Within r2SCAN, TaMg2ON2 [P63/mmc] is found to have a net magnetization of 0.0 Bohr magnetons per atom.